Formula, Symmetry, Functional, Remark, Result
TaAsO5, P4/nmm, r²SCAN+D3(BJ), doubtful, orientationally averaged effective hole mass (harmonic average) 2.544 m₀
ZrSn5N8, R-3m, AM05, doubtful, orientationally averaged effective hole mass (harmonic average) 0.603 m₀
MgCd3HgS5, R3m, PBEsol, -, orientationally averaged effective hole mass (harmonic average) 0.276 m₀; VRH shear modulus G 17.27 GPa; polycrystalline Young's modulus (Hill) 47.29 GPa; C11 89.58 GPa; C12 48.91 GPa
Pt2GeO6, C2/m, r²SCAN+rVV10, doubtful, orientationally averaged effective hole mass (harmonic average) 2.156 m₀
LiAg3TiSe3S, R3m, PBEsol, -, orientationally averaged effective hole mass (harmonic average) 0.557 m₀; VRH shear modulus G 13.54 GPa; polycrystalline Young's modulus (Hill) 36.09 GPa; highest Γ-point phonon frequency of the simulation cell 355.1 cm⁻¹; Voigt-Reuss-Hill Poisson ratio ν_VRH 0.333; isotropic aggregate VP 3.276 km s⁻¹
Ca2CdZn3Te6, P3m1, LDA, -, orientationally averaged effective hole mass (harmonic average) 0.297 m₀
Ba2AuO2Br, R-3m, BLYP, doubtful, orientationally averaged effective hole mass (harmonic average) 5.103 m₀
PbSiS4, I-4, PBEsol, -, orientationally averaged effective hole mass (harmonic average) 0.614 m₀; VRH shear modulus G 9.52 GPa; polycrystalline Young's modulus (Hill) 23.76 GPa; C11 28.43 GPa; C12 0.76 GPa